First-principles data

OH⁻-mediated Ge–Si bond scission in the SiGe model cluster Ge(SiH3)(OH)F-SiH3 in water (associative pathway, 3 additional explicit waters, etchant concentration 1 mol/L) was studied in r²SCAN-D4/SMD//B3LYP-D4 (remark: this method missed its lab check; ωB97M-V's barriers for Ge and SiGe are far above those from measured etch rates), where its Gibbs energy of activation at 25 °C taken as the largest increase from the reactants or any preceding minimum equals 85.6 kJ mol⁻¹ and its base-10 logarithm of the per-bond Eyring rate in s⁻¹ at 25 °C and an etchant concentration of 1 mol L⁻¹ equals -2.2.
Within r²SCAN-D4/SMD//B3LYP-D4, HCl-induced Ge–O bond scission in GeF3-OSi(OH)3 (a cluster representing germanium silicate) in water (explicit solvation by 3 extra waters, 1 molar etchant in preassociated form, associative channel) (remark: this method missed its lab check) is found to have a Gibbs energy of activation at 25 °C taken as the largest increase from the reactants or any preceding minimum of 28.1 kJ mol⁻¹ and a log10 of the Eyring rate constant per bond (s⁻¹) at 25 °C and 1 M preassociated etchant of 7.9.
HF2⁻ attack on the Si-Si bond of Si(OH)3-SiH2BH3⁻ in water (cluster model of B-doped silicon) (associative pathway, 3 additional explicit waters, etchant concentration 1 mol/L) was studied in LC-ωPBE-D3(BJ)/SMD//B3LYP-D4 (remark: this method missed its lab check; continuum solvation is poor at so high a charge), where its Gibbs energy of activation at 25 °C taken as the largest increase from the reactants or any preceding minimum equals 147.6 kJ mol⁻¹ and its base-10 logarithm of the per-bond Eyring rate in s⁻¹ at 25 °C and an etchant concentration of 1 mol L⁻¹ equals -13.1.
Within ωB97M-V/SMD//B3LYP-D4, the attack by the O atom of aqueous NH2OH on MoO3 (modeled by the MoO2(OH)-OMoO2OH cluster) with rupture of the Mo–O bond (pathway other than the lowest located, new ligand first coordinates at the metal center, 3 additional waters treated explicitly, 1 molar etchant) (remark: this method missed its lab check; the metal has fewer neighbors than in many solids, so may react far more easily than its film; the metal may hold too few waters; ωB97M-V's barriers on metals are below measured ones; forms with a further bridge, which can be much lower, were left out) is found to have a Gibbs energy of activation at 25 °C taken as the largest increase from the reactants or any preceding minimum of 41.8 kJ mol⁻¹.
Within LC-ωPBE-D3(BJ)/SMD//B3LYP-D4, the acid hydrolysis of the Si–Si bond in the silicon cluster model SiH(OH)2-SiH3 by H3O⁺ in aqueous solution (direct reaction in 1 M etchant without forming an adduct, 3 extra explicit solvent waters) (remark: this method missed its lab check; probably too high, as the hydronium must stay beside the bond) is found to have a Gibbs energy of activation at 25 °C taken as the largest increase from the reactants or any preceding minimum of 157.9 kJ mol⁻¹ and a base-10 logarithm of the per-bond Eyring rate in s⁻¹ at 25 °C and an etchant concentration of 1 mol L⁻¹ of -14.9.
Within ωB97M-V/SMD//B3LYP-D4, the aqueous cleavage of the Si-C bond of Si(OSiH3)2(OH)-CH3 (a cluster model of a low-k organosilicate) by OH⁻ with N(CH3)4⁺ (3 further explicit waters, etchant at 1 mol/L, its parts already together, associative path) (remark: this method missed its lab check; B3LYP-D4 and ωB97M-V disagree, so the saddle may be misplaced) is found to have a Gibbs energy of activation at 25 °C taken as the largest increase from the reactants or any preceding minimum of 139.1 kJ mol⁻¹ and a log10 of the Eyring rate constant per bond (s⁻¹) at 25 °C and 1 M preassociated etchant of -11.6.
Within LC-ωPBE-D3(BJ)/SMD//B3LYP-D4, the aqueous-phase hydrolysis of the Si-O linkage by water in the Si(OSiH3)F2-OSiH3 cluster representing SiO2 (associative path, 1 extra explicit water, pure water) (remark: this method missed its lab check) is found to have a Gibbs energy of activation at 25 °C taken as the largest increase from the reactants or any preceding minimum of 71.4 kJ mol⁻¹ and a log10 of the per-bond transition state theory rate in s⁻¹ at 25 °C in pure H2O of 0.3.
Within ωB97M-V/C-PCM//B3LYP-D4, Ge–O bond cleavage in Ge(OH)3-OSiH3 (a cluster model of SiGe oxide) by H3PO4 in aqueous solution (associative pathway, 6 additional explicit waters, etchant concentration 1 mol/L) (remark: this method missed its lab check) is found to have a Gibbs energy of activation at 25 °C taken as the largest increase from the reactants or any preceding minimum of 63.4 kJ mol⁻¹ and a base-10 logarithm of the per-bond Eyring rate in s⁻¹ at 25 °C and an etchant concentration of 1 mol L⁻¹ of 1.7.
the wet-etch step in which HF and H3O⁺ cleave the Si-O bond of Si(CH2CH2CF3)(OH)2-OSiH3, a cluster representing a low-κ film or a silane monolayer, in aqueous solution (explicit solvation by 3 extra waters, 1 molar etchant in preassociated form, associative channel) was studied in LC-ωPBE-D3(BJ)/SMD//B3LYP-D4 (remark: this method missed its lab check), where its Gibbs energy of activation at 25 °C taken as the largest increase from the reactants or any preceding minimum equals 76.1 kJ mol⁻¹ and its log10 of the Eyring rate constant per bond (s⁻¹) at 25 °C and 1 M preassociated etchant equals -0.5.
the oxidation of the Si–Ge bond in SiH2(OH)-GeH3 (a cluster model of SiGe) by aqueous H2O2 in the presence of HCl (3 additional explicit water molecules, 1 M preassociated etchant, stepwise oxidation) was studied in ωB97M-V/SMD//B3LYP-D4 (remark: this method missed its lab check; ωB97M-V's barriers for Ge and SiGe are far above those from measured etch rates), where its Gibbs energy of activation at 25 °C taken as the largest increase from the reactants or any preceding minimum equals 85.7 kJ mol⁻¹ and its log10 of the Eyring rate constant per bond (s⁻¹) at 25 °C and 1 M preassociated etchant equals -2.2.
Within r²SCAN-D4/SMD//B3LYP-D4, the aqueous-phase hydrolysis of the Si-O linkage by water in the Si(OH)F2-OSiH3 cluster representing SiO2 (no extra explicit waters, [etchant] = 1 mol/L, alternative (non-lowest) associative route) (remark: this method missed its lab check; the vibrations don't confirm a saddle) is found to have a Gibbs energy of activation at 25 °C taken as the largest increase from the reactants or any preceding minimum of 113.5 kJ mol⁻¹.
aqueous Si-N acid hydrolysis of SiF3-NHSiF3 (SiN cluster model) with H3O⁺ (associative pathway, 3 additional explicit waters, etchant concentration 1 mol/L) was studied in PBE0-D3(BJ)/SMD//B3LYP-D4 (remark: this method missed its lab check; probably too high, as the hydronium must stay beside the bond; ωB97M-V's Si-N barriers are far below those from measured etch rates), where its Gibbs energy of activation at 25 °C taken as the largest increase from the reactants or any preceding minimum equals 46.4 kJ mol⁻¹ and its base-10 logarithm of the per-bond Eyring rate in s⁻¹ at 25 °C and an etchant concentration of 1 mol L⁻¹ equals 4.7.
HF2⁻-mediated Ta–O bond scission in the Ta2O5 model cluster TaO(OH)2-OTaO(OH)2 in water (6 additional explicit water molecules, 1 M etchant, pathway in which the metal first binds the incoming group) was studied in ωB97M-V/SMD//B3LYP-D4 (remark: this method missed its lab check; rough, as its top isn't a saddle; the metal has fewer neighbors than in many solids, so may react far more easily than its film; the metal may hold too few waters; ωB97M-V's barriers on metals are below measured ones; forms with a further bridge, which can be much lower, were left out), where its Gibbs energy of activation at 25 °C taken as the largest increase from the reactants or any preceding minimum equals 67.8 kJ mol⁻¹ and its base-10 logarithm of the per-bond Eyring rate in s⁻¹ at 25 °C and an etchant concentration of 1 mol L⁻¹ equals 0.9.
the aqueous cleavage of the In-N bond of In(OH)F(H2O)-NHIn(OH)2(H2O) (a cluster model of InN) by water (3 further explicit waters, in pure water, hydrolysis) was studied in r²SCAN-D4/SMD//B3LYP-D4 (remark: this method missed its lab check; the metal has fewer neighbors than in many solids, so may react far more easily than its film; the metal may hold too few waters; ωB97M-V's barriers on metals are below measured ones; forms with a further bridge, which can be much lower, were left out), where its Gibbs energy of activation at 25 °C taken as the largest increase from the reactants or any preceding minimum equals 58.3 kJ mol⁻¹ and its log10 of the per-bond transition state theory rate in s⁻¹ at 25 °C in pure H2O equals 2.6.
Within r²SCAN-D4/SMD//B3LYP-D4, the aqueous-phase hydrolysis of the Si-Ge linkage by water in the SiF3-Ge(SiH3)3 cluster representing SiGe (neat H₂O, associative path, 3 added explicit H₂O) (remark: this method missed its lab check; ωB97M-V's barriers for Ge and SiGe are far above those from measured etch rates) is found to have a Gibbs energy of activation at 25 °C taken as the largest increase from the reactants or any preceding minimum of 50.2 kJ mol⁻¹ and a log10 of the per-bond transition state theory rate in s⁻¹ at 25 °C in pure H2O of 4.0.
the aqueous cleavage of the Ti-N bond of TiF3-NHTi(OH)3 (a cluster model of the oxidised surface of a nitride of Ti) by HF (3 further explicit waters, etchant at 1 mol/L, a path on which the metal first binds the new group) was studied in LC-ωPBE-D3(BJ)/SMD//B3LYP-D4 (remark: this method missed its lab check; the metal has fewer neighbors than in many solids, so may react far more easily than its film; the metal may hold too few waters; ωB97M-V's barriers on metals are below measured ones; forms with a further bridge, which can be much lower, were left out), where its Gibbs energy of activation at 25 °C taken as the largest increase from the reactants or any preceding minimum equals 38.2 kJ mol⁻¹ and its base-10 logarithm of the per-bond Eyring rate in s⁻¹ at 25 °C and an etchant concentration of 1 mol L⁻¹ equals 6.1.
Ge cluster model Ge(GeH3)(OH)F-GeH3 undergoing Ge-Ge oxidation by HO2⁻ in water (stepwise oxidative pathway, 1 M etchant, 3 added explicit waters) was studied in r²SCAN-D4/SMD//B3LYP-D4 (remark: this method missed its lab check; ωB97M-V's barriers for Ge and SiGe are far above those from measured etch rates), where its Gibbs energy of activation at 25 °C taken as the largest increase from the reactants or any preceding minimum equals 27.7 kJ mol⁻¹ and its base-10 logarithm of the per-bond Eyring rate in s⁻¹ at 25 °C and an etchant concentration of 1 mol L⁻¹ equals 7.9.
Within PBE0-D3(BJ)/SMD//B3LYP-D4, the aqueous HF + H3PO4 etch step that breaks the Si-N bond of the SiCN model cluster Si(CH3)2(NH2)-NHSiH3 (explicit solvation by 3 extra waters, 1 molar etchant in preassociated form, associative channel) (remark: this method missed its lab check; ωB97M-V's Si-N barriers are far below those from measured etch rates) is found to have a Gibbs energy of activation at 25 °C taken as the largest increase from the reactants or any preceding minimum of 38.1 kJ mol⁻¹ and a log10 of the Eyring rate constant per bond (s⁻¹) at 25 °C and 1 M preassociated etchant of 6.1.
the aqueous cleavage of the Si-H bond of Si(OH)-H on an edge of a ten-atom cage cut from silicon and capped with H, as on a (100) face (a cluster model of silicon) by water (helped by NH3) (associative pathway, 3 additional explicit waters, etchant concentration 1 mol/L) was studied in ωB97M-V/C-PCM//B3LYP-D4 (remark: this method missed its lab check; rough, as its top isn't a saddle), where its Gibbs energy of activation at 25 °C taken as the largest increase from the reactants or any preceding minimum equals 80.8 kJ mol⁻¹ and its base-10 logarithm of the per-bond Eyring rate in s⁻¹ at 25 °C and an etchant concentration of 1 mol L⁻¹ equals -1.4.
Within ωB97M-V/SMD//B3LYP-D4, neutral hydrolysis of the Sn–N bond of Sn(OH)3-NHSn(OH)3 (a model cluster for the oxidized tin nitride surface) in water (3 extra explicit H2O, pure water, hydrolysis reaction) (remark: this method missed its lab check; the metal has fewer neighbors than in many solids, so may react far more easily than its film; the metal may hold too few waters; ωB97M-V's barriers on metals are below measured ones; forms with a further bridge, which can be much lower, were left out) is found to have a Gibbs energy of activation at 25 °C taken as the largest increase from the reactants or any preceding minimum of 69.3 kJ mol⁻¹ and a log10 of the per-bond transition state theory rate in s⁻¹ at 25 °C in pure H2O of 0.7.
Within PBE0-D3(BJ)/SMD//B3LYP-D4, the aqueous cleavage of the Si-O bond of Si(OSiH3)2(OH)-OH (a cluster model of SiO2) by HF with H3PO4 (3 further explicit waters, etchant at 1 mol/L, its parts already together, associative path) (remark: this method missed its lab check) is found to have a Gibbs energy of activation at 25 °C taken as the largest increase from the reactants or any preceding minimum of 60.0 kJ mol⁻¹ and a log10 of the Eyring rate constant per bond (s⁻¹) at 25 °C and 1 M preassociated etchant of 2.3.
the wet-etch step in which H3PO4 and H3O⁺ in water jointly break the Si-O bond of the SiO2 cluster model Si(OSiH3)2(OH)-OSiH3 (explicit solvation by 3 extra waters, 1 molar etchant in preassociated form, associative channel) was studied in ωB97M-V/C-PCM//B3LYP-D4 (remark: this method missed its lab check), where its Gibbs energy of activation at 25 °C taken as the largest increase from the reactants or any preceding minimum equals 88.7 kJ mol⁻¹ and its log10 of the Eyring rate constant per bond (s⁻¹) at 25 °C and 1 M preassociated etchant equals -2.7.
cleavage of the Ge-Ge linkage in the Ge cluster model GeH(OH)2-GeH3 by aqueous HF together with H3O⁺ (extra explicit H2O: 3, etchant: 1 mol/L, preassociated, mechanism: associative, path: alternative to lowest found) was studied in ωB97M-V/SMD//B3LYP-D4 (remark: this method missed its lab check; ωB97M-V's barriers for Ge and SiGe are far above those from measured etch rates), where its Gibbs energy of activation at 25 °C taken as the largest increase from the reactants or any preceding minimum equals 161.7 kJ mol⁻¹.
Ge cluster model GeHF2-GeH3 undergoing Ge-Ge oxidation by HO2⁻ in water (3 extra explicit H2O, [etchant] = 1 M, multistep oxidation, not the lowest path found) was studied in r²SCAN-D4/SMD//B3LYP-D4 (remark: this method missed its lab check; rough, as a constrained structure stands in for a saddle; ωB97M-V's barriers for Ge and SiGe are far above those from measured etch rates), where its Gibbs energy of activation at 25 °C taken as the largest increase from the reactants or any preceding minimum equals 75.6 kJ mol⁻¹.
neutral Si–N hydrolysis of SiF3-N(SiH3)2 (Si3N4 cluster model) in water (neat H₂O, associative path, 4 added explicit H₂O) was studied in PBE0-D3(BJ)/SMD//B3LYP-D4 (remark: this method missed its lab check; ωB97M-V's Si-N barriers are far below those from measured etch rates), where its Gibbs energy of activation at 25 °C taken as the largest increase from the reactants or any preceding minimum equals 34.1 kJ mol⁻¹ and its log10 of the per-bond transition state theory rate in s⁻¹ at 25 °C in pure H2O equals 6.8.
HF attack on the Ge–H bond of GeH3-H in aqueous solution, with H3O⁺ present (direct reaction with 1 M pre-associated etchant without forming an adduct, 3 extra explicit solvent waters) was studied in ωB97M-V/SMD//B3LYP-D4 (remark: this method missed its lab check; ωB97M-V's barriers for Ge and SiGe are far above those from measured etch rates), where its Gibbs energy of activation at 25 °C taken as the largest increase from the reactants or any preceding minimum equals 133.8 kJ mol⁻¹ and its log10 of the Eyring rate constant per bond (s⁻¹) at 25 °C and 1 M preassociated etchant equals -10.7.
Within r²SCAN-D4/SMD//B3LYP-D4, the aqueous cleavage of the Hf-O bond of HfF3-OHf(OH)3 (a cluster model of HfO2) by HCl (3 further explicit waters, etchant at 1 mol/L, its parts already together, a path on which the metal first binds the new group) (remark: this method missed its lab check; the metal has fewer neighbors than in many solids, so may react far more easily than its film; the metal may hold too few waters; ωB97M-V's barriers on metals are below measured ones; forms with a further bridge, which can be much lower, were left out) is found to have a Gibbs energy of activation at 25 °C taken as the largest increase from the reactants or any preceding minimum of 60.1 kJ mol⁻¹ and a log10 of the Eyring rate constant per bond (s⁻¹) at 25 °C and 1 M preassociated etchant of 2.3.
Within PBE0-D3(BJ)/SMD//B3LYP-D4, the aqueous cleavage of the Si-C bond of Si(OH)2-CH2 in the ring Si(OH)2CH2(SiH2CH2) (a cluster model of SiC or SiCO) by HF2⁻ (associative pathway, 3 additional explicit waters, etchant concentration 1 mol/L) (remark: this method missed its lab check) is found to have a Gibbs energy of activation at 25 °C taken as the largest increase from the reactants or any preceding minimum of 80.2 kJ mol⁻¹ and a base-10 logarithm of the per-bond Eyring rate in s⁻¹ at 25 °C and an etchant concentration of 1 mol L⁻¹ of -1.3.
Within PBE0-D3(BJ)/SMD//B3LYP-D4, the aqueous cleavage of the Si-Si bond of SiH2(SiH3)-SiH3 (a cluster model of silicon) by OH⁻ (1 further explicit water, etchant at 1 mol/L, associative path) (remark: this method missed its lab check; the vibrations don't confirm a saddle; with so few waters the barrier may be far off) is found to have a Gibbs energy of activation at 25 °C taken as the largest increase from the reactants or any preceding minimum of 37.2 kJ mol⁻¹ and a base-10 logarithm of the per-bond Eyring rate in s⁻¹ at 25 °C and an etchant concentration of 1 mol L⁻¹ of 6.3.
the aqueous cleavage of the Si-H bond of Si(OSiH3)2(SiH3)-H (a cluster model of silicon's native oxide) by water (helped by NH3) (3 further explicit waters, etchant at 1 mol/L, associative path) was studied in PBE0-D3(BJ)/SMD//B3LYP-D4 (remark: this method missed its lab check), where its Gibbs energy of activation at 25 °C taken as the largest increase from the reactants or any preceding minimum equals 54.4 kJ mol⁻¹ and its base-10 logarithm of the per-bond Eyring rate in s⁻¹ at 25 °C and an etchant concentration of 1 mol L⁻¹ equals 3.3.
OH⁻-mediated Si–O bond scission in the SiO2 model cluster SiF3-OSi(OH)3 in water (no extra explicit H2O, [etchant] = 1 M, associative mechanism) was studied in DLPNO-CCSD(T)/CBS//B3LYP-D4 plus ωB97M-V/SMD solvation (remark: this method missed its lab check; with so few waters the barrier may be far off), where its Gibbs energy of activation at 25 °C taken as the largest increase from the reactants or any preceding minimum equals 84.9 kJ mol⁻¹ and its base-10 logarithm of the per-bond Eyring rate in s⁻¹ at 25 °C and an etchant concentration of 1 mol L⁻¹ equals -2.1.
the aqueous-phase hydrolysis of the Si-N linkage by water in the SiF3-N(CH3)SiH3 cluster representing SiCN (neat H₂O, associative path, 3 added explicit H₂O) was studied in PBE0-D3(BJ)/SMD//B3LYP-D4 (remark: this method missed its lab check; ωB97M-V's Si-N barriers are far below those from measured etch rates), where its Gibbs energy of activation at 25 °C taken as the largest increase from the reactants or any preceding minimum equals 45.2 kJ mol⁻¹ and its log10 of the per-bond transition state theory rate in s⁻¹ at 25 °C in pure H2O equals 4.9.